Calculated properties

Q: What does r2SCAN+U give for Rb2Cu3F8 in C2/m?
A: The mean Bader charge (Rb) is 0.92 e, the mean Bader charge (Cu) is 1.42 e and the mean Bader charge (F) is -0.76 e.

Task: estimate the r²SCAN result for ScMgCuGa in F-43m.
Answer: mean Bader charge (Sc) 1.43 e, mean Bader charge (Mg) 1.56 e, mean Bader charge (Cu) -1.32 e and mean Bader charge (Ga) -1.67 e

Q: What does r²SCAN give for CoNi3Ga4 in I4/mmm?
A: The mean Bader charge (Co) is -0.21 e, the mean Bader charge (Ni) is -0.36 e and the mean Bader charge (Ga) is 0.32 e.

Q: What does r2SCAN+rVV10 give for Sr4BiS2 in Cmcm?
A: The mean Bader charge (Sr) is 1.38 e, the mean Bader charge (Bi) is -2.02 e and the mean Bader charge (S) is -1.58 e.